Calculations on the gas-phase DEA reaction As(O)H + e⁻ → AsO⁻ + H with ωB97M-V//ωB97X-D3(BJ) (remark: not checked against measurements) yield a thermochemical threshold energy at 0 K of 1.20 eV.
Calculations on the gas-phase ion-pair formation e⁻ + Te(tBu)2 → Te(tBu)⁻ + tBu⁺ + e⁻ with B2GP-PLYP-D3(BJ)//ωB97X-D3(BJ) (remark: not checked against measurements) yield a thermochemical threshold energy at 0 K of 6.89 eV.
With PBE0-D3(BJ)//ωB97X-D3(BJ), we obtain for the gas-phase dissociative electron attachment e⁻ + GeH2(OMe)2 → GeH2(OMe)⁻ + OCH3 (remark: not checked against measurements) a thermochemical threshold energy at 0 K of 1.89 eV.
Calculations on the gas-phase dissociative electron attachment e⁻ + Rh(C5Me5)(C2H4) → Rh(C2H4)⁻ + C5Me5 with ωB97M-V//ωB97X-D3(BJ) (remark: not checked against measurements; spin-contaminated) yield a thermochemical threshold energy at 0 K of 2.84 eV.
Calculations on the gas-phase dissociative ionization e⁻ + PtHMe3 → PtHMe2⁺ + CH3 + 2 e⁻ with CCSD(T)//ωB97X-D3(BJ) (remark: not checked against measurements) yield a thermochemical threshold energy at 0 K of 8.72 eV.
With r2SCAN-D4//ωB97X-D3(BJ), we obtain for the gas-phase DEA reaction CFClI2 + e⁻ → CFI2⁻ + Cl (remark: not checked against measurements) a thermochemical threshold energy at 0 K of 0.47 eV.
Calculations on the ionizing electron collision that splits a free BaCl molecule to give Cl + Ba⁺ + 2e with r2SCAN-D4//ωB97X-D3(BJ) (remark: not checked against measurements) yield a thermochemical threshold energy at 0 K of 9.96 eV.
With CCSD(T)//ωB97X-D3(BJ), we obtain for the ionizing collision of an electron with a free ZrFCl2 molecule producing ZrCl2 + F⁺ + 2e (remark: not checked against measurements) a thermochemical threshold energy at 0 K of 24.20 eV.
With r2SCAN-D4//ωB97X-D3(BJ), we obtain for the gas-phase EI fragmentation ClCO + e⁻ → [CCl]⁺ + O + 2e⁻ (remark: not checked against measurements) a thermochemical threshold energy at 0 K of 16.50 eV.
Calculations on the gas-phase dissociative ionization e⁻ + Zn(OH)(Me-amd) → Zn(Me-amd) + OH⁺ + 2 e⁻ (Me-amd: N,N'-dimethylacetamidinato) with r2SCAN-D4//ωB97X-D3(BJ) (remark: not checked against measurements) yield a thermochemical threshold energy at 0 K of 17.11 eV.
Calculations on the ionizing collision of an electron with a free FeF(CO) molecule producing Fe(CO) + F⁺ + 2e with B2GP-PLYP-D3(BJ)//ωB97X-D3(BJ) (remark: not checked against measurements; spin-contaminated; a ground state's spin is unsure) yield a thermochemical threshold energy at 0 K of 23.12 eV.
Calculations on the gas-phase EI fragmentation TaCl5(AsH3) + e⁻ → [TaCl4(AsH3)]⁺ + Cl + 2e⁻ with B2GP-PLYP-D3(BJ)//ωB97X-D3(BJ) (remark: not checked against measurements) yield a thermochemical threshold energy at 0 K of 10.48 eV.